trigonal Au<sub>2</sub>ClN<sub>3</sub>Sr<sub>6</sub> (space group P-3m1); r2SCAN; mass per unit volume 5.79 g cm⁻³; energy relative to competing phases 5 meV per atom; E<sub>coh</sub> per atom 3.83 eV atom⁻¹
rhombohedral F<sub>4</sub>LuRb (space group R-3m); r2SCAN; mass per unit volume 5.68 g cm⁻³; energy relative to competing phases 47 meV per atom; E<sub>coh</sub> per atom 5.34 eV atom⁻¹